First-principles data

| formula | case | functional | remark | log10 of the defect diffusivity in cm²/s, charge +1, 100 °C | log10 of the defect diffusivity in cm²/s, charge +1, 200 °C | log10 of the defect diffusivity in cm²/s, charge +1, 300 °C | log10 of the defect diffusivity in cm²/s, charge +1, 400 °C |
|---|---|---|---|---|---|---|---|
| H interstitial defect in a low-density amorphous InGaZnO<sub>4</sub> network (4.75 g cm⁻³) | mean value over samples | HISS + transition-state theory with r²SCAN prefactors | a learned potential made the glass; the activation energy is too high, to judge by measurements | -23.1 | -18.5 | -15.6 | -13.5 |